Computed values

Pb2NpTeO8 (P21/c) by DFT (r2SCAN) => spin splitting between the valence band edges 0.24 eV, CBM offset between the two spin channels 0.15 eV